C₁₀H₁₂BN₃O₂ (#7) | r²SCAN+rVV10 shifted to the HSE06 gap | refractive index along the c axis at 589 nm 1.68 | refractive index n along [010] at λ = 589 nm 1.83 | index of refraction for 589 nm light polarized perpendicular to the bc-plane 2.06
CeScS₃ (#62) | r²SCAN shifted to the HSE06 gap | RI at 589 nm (along a) 2.59 | refractive index n along [010] at λ = 589 nm 2.57 | refractive index along the c axis at 589 nm 2.55
Fr3Rb2AuSb2 (R-3m) | r²SCAN+rVV10 shifted to the HSE06 gap | refractive index for 589 nm light polarised normal to the c axis 3.20 | refractive index along the c axis at 589 nm 4.87
C₁₃H₁₁N₇O₃ (#13) | r²SCAN+rVV10 shifted to the HSE06 gap | index of refraction at 47° to the a-axis for a wavelength of 589 nm 1.49 | refractive index n along [010] at λ = 589 nm 1.92 | index of refraction at 589 nm for light polarized 33° from the c-axis 2.09